{"formula": "gaseous Mo(O)HCl", "case": "name: chlorohydridooxomolybdenum", "xc": "ωB97X-D3(BJ)", "H Hirshfeld spin population": 0.02, "Cl Hirshfeld spin population": 0.07}